Computed values

With r2SCAN's bands with HSE06's correction to the gap (with spin-orbit coupling), we obtain for In$_{4}$Se$_{5}$ in C2, no. 5 (temperature: 600, carriers: electrons, doping: 19) a calculated band gap with SOC of 1.01 eV.
Calculations on ordered AgCu$_{2}$TaTe$_{0.5}$Se$_{3.5}$ in Pm, no. 6 with r2SCAN+rVV10 yield a bulk elastic modulus of 34 GPa.
Calculations on ordered Sn$_{0.5}$Ge$_{0.5}$S in Pmn2$_{1}$, no. 31 with G0W0 with the Wannier-Mott model (from r2SCAN) (remark: with the binding by the Wannier-Mott model) yield a lowest G₀W₀-BSE excitation energy at Q = 0 of 1.69 eV.
With r2SCAN meta-GGA, we obtain for AuLaO$_{2}$ in P6$_{3}$/mmc, no. 194 a calculated density of 7.88 g/cm3 and a cohesive energy of 5.63 eV per atom.
Calculations on CuSc$_{2}$N in P4/nmm, no. 129 with phonons alone in PBEsol, at 300 K yield an electron MFP at 300 K of 10.5 nm.
Calculations on SnPdLi$_{2}$ in F$\bar{4}$3m, no. 216 with Meep, on r2SCAN yield a WGP ER (λ = 365 nm) of 6.8 dB and a pass-axis transmittance of the wire grid at 365 nm of 67 %.
Calculations on Rh$_{2}$SrB$_{2}$ in Fddd, no. 70 with r2SCAN meta-GGA yield a bulk elastic modulus of 152 GPa.
With r2SCAN+rVV10, we obtain for Ta4As3 in C2/m a bulk elastic modulus of 107 GPa.
Calculations on NbTiHf$_{2}$N$_{4}$ in R$\bar{3}$m, no. 166 with a learned potential, on a structure that the potential relaxed and DFT didn't yield an equilibrium volume V$_{0}$ from ML force field relaxation only (no DFT relaxation) of 10.81 Å3/atom, an E$_{f}$ (MLIP energy and geometry, not DFT-relaxed) of -1.665 eV per atom and a ΔE$_{MLIP}$ vs. competing phases (MLIP-relaxed, not DFT-relaxed) of 55 meV/atom.
Calculations on Ag$_{2}$SrSiSe$_{4}$ in I222, no. 23 with r2SCAN meta-GGA yield a formation enthalpy of -0.88 eV per atom.
With r2SCAN meta-GGA, we obtain for ZnCa$_{4}$Si$_{7}$ in P3m1, no. 156 a formation enthalpy of -0.43 eV per atom.
Calculations on Bi$_{2}$Mg$_{3}$LiCsSe in Aem2, no. 39 with DD-r2SCANH with spin-orbit coupling yield a DD-r2SCANH minimum direct gap minus fundamental gap of 0.00 eV.
Calculations on InY$_{3}$Te$_{6}$ in I4$_{1}$/amd, no. 141 with r2SCAN meta-GGA yield a calculated density of 5.14 g/cm3, an energy above the convex hull of competing phases of 44 meV/atom and a cohesive energy of 4.18 eV per atom.
Calculations on TiZrPbCaO$_{6}$ in P2$_{1}$, no. 4 with r2SCANh yield a mean atomic volume of 12.8 Å3/atom.
Calculations on TiW3 in Fm-3m with r2SCAN meta-GGA yield a formation enthalpy of -0.04 eV per atom.
Calculations on ordered AlSb$_{0.75}$As$_{0.25}$ in P$\bar{4}$3m, no. 215 with DD-r2SCANH with spin-orbit coupling yield a calculated energy band gap of 1.40 eV.
Calculations on LuLa$_{3}$BaSi$_{3}$O$_{13}$ in P6$_{3}$, no. 173 with r2SCAN meta-GGA yield a shear modulus of 58 GPa and a Young's modulus of elasticity of 150 GPa.
With HSE06, intrinsic part, bands filled at 300 K, we obtain for IrOsMoLi in F$\bar{4}$3m, no. 216 an intrinsic spin Hall conductivity calculated with HSE06 of 402 ħ/e S/cm and a HSE06 spin Hall conductivity with spin polarization parallel to the spin current of 0 ħ/e S/cm.
Calculations on MgSi2O5 in P-1 with r2SCAN meta-GGA yield a bulk elastic modulus of 55 GPa.
Calculations on Co$_{2}$Fe$_{2}$Ti$_{3}$Li$_{2}$Ge$_{3}$ in Imm2, no. 44 with r2SCAN+rVV10 yield a formation enthalpy of -0.40 eV per atom.
Calculations on MgMnS2 in P-4m2 (temperature: 300) with Boltzmann equation in the hybrid HSE06 (remark: without scattering by spins) yield an average κ$_{L}$ at 300 K (HSE06, BTE) of 18.40 W/mK, a HSE06 lattice thermal conductivity along the least conductive direction at 300 K of 17.1 W/mK and a highest-to-lowest directional ratio of lattice thermal conductivity κ$_{l}$ at 300 K obtained by solving the BTE with HSE06 of 1.12.
With r2SCAN meta-GGA, we obtain for BAsO3 in P212121 a static dielectric constant of 5.0.
Calculations on BeSiO$_{3}$ in Aem2, no. 39 with HSE06 hybrid DFT yield a calculated energy band gap of 7.58 eV.
Calculations on Ti2V3C5 in R-3m with r2SCAN meta-GGA yield a formation enthalpy of -0.71 eV per atom.